{"compound": "MgCu3In2", "space_group": "P-3m1", "method": "PBEsol", "remark": "without LO-TO splitting", "highest Γ-point phonon frequency [cm-1]": 250}
{"compound": "TaMoIr2", "space_group": "Pmmm", "method": "MACE-MPA-0 (machine-learned potential)", "remark": "without LO-TO splitting", "highest Γ-point phonon frequency [cm-1]": 196}
{"compound": "Sr-Ni-Au-Cd compound SrNiAuCd", "space_group": "#160", "system": "+4.5% biaxial strain in the (11-20) plane", "method": "HISS", "remark": "without LO-TO splitting", "highest Γ-point phonon frequency [cm-1]": 189}
{"compound": "MgCN₂", "space_group": "#194", "system": "+0.75% shear strain between [1-100] and [11-20]", "method": "PBEsol", "remark": "without LO-TO splitting", "highest Γ-point phonon frequency [cm-1]": 2281}
{"compound": "HfPdCuGe2", "space_group": "I-4m2", "method": "r2SCAN", "remark": "without LO-TO splitting", "highest Γ-point phonon frequency [cm-1]": 319}
{"compound": "SnSi₄Ge₅", "space_group": "#160", "method": "r2SCAN", "remark": "without LO-TO splitting", "highest Γ-point phonon frequency [cm-1]": 407}
{"compound": "H3SBr", "space_group": "R3m", "system": "-1.5% uniaxial strain along [1-100]", "method": "PBEsol+D4", "remark": "without LO-TO splitting", "highest Γ-point phonon frequency [cm-1]": 2052}
{"compound": "MgGaAlSeS₂Te", "space_group": "#1", "method": "PBEsol", "remark": "without LO-TO splitting", "highest Γ-point phonon frequency [cm-1]": 428}